Computed values

HSE06 gives silicon-site manganese in 3C-carborundum (3C polytype, charge -1, spin 2, about Cs symmetry, nucleus: C with 3 Si at 1.82 to 1.85 Å and 1 Mn at 2.02 Å, 2.02 Å from the atom with the most spin) a principal ¹³C hyperfine coupling constant of smallest magnitude of -6.15 MHz, a ¹³C hyperfine principal value A_2 (intermediate in magnitude) of -8.43 MHz, a largest-magnitude principal component of the carbon-13 HFC tensor of -11.0 MHz and a core-polarization correction to the ¹³C Fermi-contact hyperfine coupling of 1.18 MHz.
HSE06 gives a substitutional magnesium atom neighboring a substitutional beryllium atom in cubic diamond (carbon) (charge +1, spin 1/2, about Cs symmetry, nucleus: C with 4 C at 1.48 to 1.55 Å, 1.48 Å from the atom with the most spin, mean of 2 alike) a principal ¹³C hyperfine coupling constant of smallest magnitude of -11.9 MHz, a ¹³C hyperfine principal value A_2 (intermediate in magnitude) of -15.9 MHz, a largest-magnitude principal component of the carbon-13 HFC tensor of -17.5 MHz and a core-polarization correction to the ¹³C Fermi-contact hyperfine coupling of 0.80 MHz.